Simulation summary

With transition-state theory on r2SCAN+rVV10, we obtain for a single Mg adatom on 1L-WSe2 (remark: this method missed its lab check on barriers; only a scale, as the barrier is under 3 kT) a hop frequency per pathway in the easiest direction at 25 °C of 9.2e+11 s⁻¹, a hop frequency per pathway in the easiest direction at 100 °C of 1.2e+12 s⁻¹, a hop frequency per pathway in the easiest direction at 250 °C of 1.7e+12 s⁻¹ and a hop frequency per pathway in the easiest direction at 400 °C of 2e+12 s⁻¹. With transition-state theory on RPBE with rev-vdW-DF2's prefactor, we obtain for a single Sb adatom on clean tetragonal W2N(001) (β-Mo2N structure) (remark: the same calculation in r2SCAN+rVV10 missed its lab check on barriers; the surface is metastable, as it has a lower form) a hop frequency per pathway in the easiest direction at 25 °C of 2.3e-16 s⁻¹, a hop frequency per pathway in the easiest direction at 100 °C of 1.1e-10 s⁻¹, a hop frequency per pathway in the easiest direction at 250 °C of 0.00033 s⁻¹ and a hop frequency per pathway in the easiest direction at 400 °C of 1.3 s⁻¹. With transition-state theory on r2SCAN+rVV10, we obtain for an individual cobalt atom adsorbed on the (100) surface of copper under an equibiaxial compressive strain of 3% (remark: not checked against measurements) a hop frequency per pathway in the easiest direction at 25 °C of 1300 s⁻¹, a hop frequency per pathway in the easiest direction at 100 °C of 100000 s⁻¹, a hop frequency per pathway in the easiest direction at 250 °C of 1.5e+07 s⁻¹ and a hop frequency per pathway in the easiest direction at 400 °C of 2.3e+08 s⁻¹. Calculations on a single W adatom on two layers of pseudomorphic Pt on Ru(0001) with transition-state theory on RPBE (remark: not checked against measurements; the adatom is metastable, as it's lower once it enters or rearranges the surface; the added element's arrangement is assumed; the prefactor is assumed, and may be tenfold off) yield a hop frequency per pathway in the easiest direction at 25 °C of 2.9e+10 s⁻¹, a hop frequency per pathway in the easiest direction at 100 °C of 1.1e+11 s⁻¹ and a hop frequency per pathway in the easiest direction at 250 °C of 5.1e+11 s⁻¹. Calculations on a single Ru adatom on monolayer WS2 under 1.5% of biaxial tension with transition-state theory on r2SCAN+rVV10 (remark: this method missed its lab check on barriers) yield a hop frequency per pathway in the easiest direction at 25 °C of 4.4e-05 s⁻¹, a hop frequency per pathway in the easiest direction at 100 °C of 0.16 s⁻¹, a hop frequency per pathway in the easiest direction at 250 °C of 1900 s⁻¹ and a hop frequency per pathway in the easiest direction at 400 °C of 350000 s⁻¹. With transition-state theory on RPBE with PBEsol's prefactor, we obtain for a single Ir adatom on Zr(0001) (remark: the same calculation in r2SCAN+rVV10 missed its lab check on barriers; the adatom is metastable, as it's lower once it enters or rearranges the surface; the program warned about an electronic state; the slab's magnetism may be an artefact) a hop frequency per pathway in the easiest direction at 25 °C of 900000 s⁻¹, a hop frequency per pathway in the easiest direction at 100 °C of 1.8e+07 s⁻¹, a hop frequency per pathway in the easiest direction at 250 °C of 5.4e+08 s⁻¹ and a hop frequency per pathway in the easiest direction at 400 °C of 3.5e+09 s⁻¹. Calculations on a single Ag adatom on Mo(110) under 3% of biaxial compression with transition-state theory on r2SCAN+rVV10 (remark: not checked against measurements) yield a hop frequency per pathway in the easiest direction at 25 °C of 8.2e+08 s⁻¹, a hop frequency per pathway in the easiest direction at 100 °C of 3.2e+09 s⁻¹, a hop frequency per pathway in the easiest direction at 250 °C of 1.5e+10 s⁻¹ and a hop frequency per pathway in the easiest direction at 400 °C of 3.7e+10 s⁻¹. Calculations on an isolated W adatom on a pseudomorphic Ru monolayer on Pt(111) with transition-state theory on r2SCAN+rVV10 (remark: not checked against measurements; the adatom is metastable, as it's lower once it enters or rearranges the surface; the program warned about an electronic state; the slab's magnetism may be an artefact; the added element's arrangement is assumed; the prefactor is assumed, and may be tenfold off) yield a hop frequency per pathway in the easiest direction at 25 °C of 190000 s⁻¹, a hop frequency per pathway in the easiest direction at 100 °C of 7.6e+06 s⁻¹, a hop frequency per pathway in the easiest direction at 250 °C of 5.6e+08 s⁻¹ and a hop frequency per pathway in the easiest direction at 400 °C of 6.5e+09 s⁻¹. Calculations on a lone Co adatom on an Ga-doped Co(0001) surface (1/4 of top-layer sites substituted) with transition-state theory on RPBE (remark: not checked against measurements; the added element's arrangement is assumed) yield a hop frequency per pathway in the easiest direction at 25 °C of 25 s⁻¹, a hop frequency per pathway in the easiest direction at 100 °C of 4100 s⁻¹, a hop frequency per pathway in the easiest direction at 250 °C of 1.4e+06 s⁻¹ and a hop frequency per pathway in the easiest direction at 400 °C of 3.5e+07 s⁻¹. Calculations on Ni/Al(111) (single adatom, 1.5% biaxial tensile strain) with transition-state theory on r2SCAN+rVV10 (remark: not checked against measurements) yield a hop frequency per pathway in the easiest direction at 25 °C of 9.6e+10 s⁻¹. Calculations on an isolated Sb adatom on Ta(110) with transition-state theory on RPBE with r2SCAN+rVV10's prefactor (remark: the same calculation in r2SCAN+rVV10 missed its lab check on barriers) yield a hop frequency per pathway in the easiest direction at 25 °C of 84000 s⁻¹, a hop frequency per pathway in the easiest direction at 100 °C of 2.5e+06 s⁻¹, a hop frequency per pathway in the easiest direction at 250 °C of 1.2e+08 s⁻¹ and a hop frequency per pathway in the easiest direction at 400 °C of 1e+09 s⁻¹. Calculations on an isolated Au adatom on Mg(0001) with transition-state theory on r2SCAN+rVV10 (remark: this method missed its lab check on barriers; only a scale, as the barrier is under 3 kT) yield a hop frequency per pathway in the easiest direction at 25 °C of 3.2e+11 s⁻¹, a hop frequency per pathway in the easiest direction at 100 °C of 4.4e+11 s⁻¹, a hop frequency per pathway in the easiest direction at 250 °C of 6.2e+11 s⁻¹ and a hop frequency per pathway in the easiest direction at 400 °C of 7.5e+11 s⁻¹. Calculations on an individual titanium atom adsorbed on the (111) surface of iridium under an equibiaxial compressive strain of 3% with transition-state theory on r2SCAN+rVV10 (remark: not checked against measurements) yield a hop frequency per pathway in the easiest direction at 25 °C of 4.3e+06 s⁻¹, a hop frequency per pathway in the easiest direction at 100 °C of 6.6e+07 s⁻¹, a hop frequency per pathway in the easiest direction at 250 °C of 1.5e+09 s⁻¹ and a hop frequency per pathway in the easiest direction at 400 °C of 8.4e+09 s⁻¹. With transition-state theory on rev-vdW-DF2 with r2SCAN+rVV10's prefactor, we obtain for an isolated Na atom adsorbed on the basal plane of single-layer 1T-PtS2 (remark: the same calculation in r2SCAN+rVV10 missed its lab check on barriers; only a scale, as the barrier is under 3 kT) a hop frequency per pathway in the easiest direction at 100 °C of 2e+11 s⁻¹, a hop frequency per pathway in the easiest direction at 250 °C of 4.1e+11 s⁻¹ and a hop frequency per pathway in the easiest direction at 400 °C of 6e+11 s⁻¹. With transition-state theory on rev-vdW-DF2 with r2SCAN+rVV10's prefactor, we obtain for Mg_1 on clean TiC(100) (remark: the same calculation in r2SCAN+rVV10 missed its lab check on barriers) a hop frequency per pathway in the easiest direction at 25 °C of 3.3e+08 s⁻¹, a hop frequency per pathway in the easiest direction at 100 °C of 1.8e+09 s⁻¹, a hop frequency per pathway in the easiest direction at 250 °C of 1.3e+10 s⁻¹ and a hop frequency per pathway in the easiest direction at 400 °C of 3.9e+10 s⁻¹. With transition-state theory on r2SCAN+rVV10 with PBEsol's prefactor, we obtain for an isolated Ta adatom on Pd(100) (remark: this method missed its lab check on barriers; the adatom is metastable, as it's lower once it enters or rearranges the surface; the program warned about an electronic state; the slab's magnetism may be an artefact) a hop frequency per pathway in the easiest direction at 25 °C of 1.4e-22 s⁻¹, a hop frequency per pathway in the easiest direction at 100 °C of 1.1e-15 s⁻¹, a hop frequency per pathway in the easiest direction at 250 °C of 8.1e-08 s⁻¹ and a hop frequency per pathway in the easiest direction at 400 °C of 0.0019 s⁻¹. Calculations on a single In adatom on Os(0001) with transition-state theory on r2SCAN+rVV10 (remark: this method missed its lab check on barriers) yield a hop frequency per pathway in the easiest direction at 25 °C of 3.1e+10 s⁻¹ and a hop frequency per pathway in the easiest direction at 100 °C of 6.6e+10 s⁻¹. Calculations on a single C adatom on bare NiAl(110) with transition-state theory on RPBE (remark: the same calculation in r2SCAN+rVV10 missed its lab check on barriers; the prefactor is assumed, and may be tenfold off) yield a hop frequency per pathway in the easiest direction at 25 °C of 2.9e-16 s⁻¹, a hop frequency per pathway in the easiest direction at 100 °C of 1.8e-10 s⁻¹, a hop frequency per pathway in the easiest direction at 250 °C of 0.00078 s⁻¹ and a hop frequency per pathway in the easiest direction at 400 °C of 4.0 s⁻¹. With transition-state theory on rev-vdW-DF2 with r2SCAN+rVV10's prefactor, we obtain for a single Zn adatom on 1L-MoSe2 (remark: the same calculation in r2SCAN+rVV10 missed its lab check on barriers; only a scale, as the barrier is under 3 kT) a hop frequency per pathway in the easiest direction at 25 °C of 5e+11 s⁻¹, a hop frequency per pathway in the easiest direction at 100 °C of 5.6e+11 s⁻¹, a hop frequency per pathway in the easiest direction at 250 °C of 6.4e+11 s⁻¹ and a hop frequency per pathway in the easiest direction at 400 °C of 6.8e+11 s⁻¹. With transition-state theory on r2SCAN+rVV10 with PBEsol's prefactor, we obtain for a single F adatom on Rh(111) (remark: this method missed its lab check on barriers; the slab's magnetism may be an artefact) a hop frequency per pathway in the easiest direction at 25 °C of 1.7e+10 s⁻¹, a hop frequency per pathway in the easiest direction at 100 °C of 5.8e+10 s⁻¹ and a hop frequency per pathway in the easiest direction at 250 °C of 2.3e+11 s⁻¹. Calculations on a single V adatom on 1L-MoTe2 with transition-state theory on HSE06//r2SCAN+rVV10 with r2SCAN+rVV10's prefactor (remark: the same calculation in r2SCAN+rVV10 missed its lab check on barriers) yield a hop frequency per pathway in the easiest direction at 25 °C of 1.2e+08 s⁻¹, a hop frequency per pathway in the easiest direction at 100 °C of 1.2e+09 s⁻¹, a hop frequency per pathway in the easiest direction at 250 °C of 1.6e+10 s⁻¹ and a hop frequency per pathway in the easiest direction at 400 °C of 6.9e+10 s⁻¹. Calculations on an isolated Fe adatom on Nb(110) with transition-state theory on PBEsol with r2SCAN+rVV10's prefactor (remark: the same calculation in r2SCAN+rVV10 missed its lab check on barriers; functionals disagree on its spin) yield a hop frequency per pathway in the easiest direction at 25 °C of 690000 s⁻¹, a hop frequency per pathway in the easiest direction at 100 °C of 1.3e+07 s⁻¹, a hop frequency per pathway in the easiest direction at 250 °C of 3.9e+08 s⁻¹ and a hop frequency per pathway in the easiest direction at 400 °C of 2.6e+09 s⁻¹. Calculations on an adsorbed Cr monomer on fully F-capped Si(111) (one F per topmost Si) with transition-state theory on PBEsol with r2SCAN+rVV10's prefactor (remark: the same calculation in r2SCAN+rVV10 missed its lab check on barriers; an idealized termination; only a scale, as the barrier is under 3 kT) yield a hop frequency per pathway in the easiest direction at 250 °C of 3.9e+11 s⁻¹ and a hop frequency per pathway in the easiest direction at 400 °C of 6.4e+11 s⁻¹. With transition-state theory on rev-vdW-DF2 with r2SCAN+rVV10's prefactor, we obtain for an isolated In atom adsorbed on the basal plane of single-layer 1T-ZrS2 (remark: the same calculation in r2SCAN+rVV10 missed its lab check on barriers; only a scale, as the barrier is under 3 kT) a hop frequency per pathway in the easiest direction at 250 °C of 1.2e+11 s⁻¹ and a hop frequency per pathway in the easiest direction at 400 °C of 2e+11 s⁻¹. With transition-state theory on PBEsol with r2SCAN+rVV10's prefactor, we obtain for an adsorbed Os monomer on the clean (0001) surface of beta-Si3N4 (remark: the same calculation in r2SCAN+rVV10 missed its lab check on barriers; the surface is metastable, as it has a lower form) a hop frequency per pathway in the easiest direction at 25 °C of 7.5e-43 s⁻¹, a hop frequency per pathway in the easiest direction at 100 °C of 7.8e-32 s⁻¹, a hop frequency per pathway in the easiest direction at 250 °C of 2.8e-19 s⁻¹ and a hop frequency per pathway in the easiest direction at 400 °C of 2.6e-12 s⁻¹.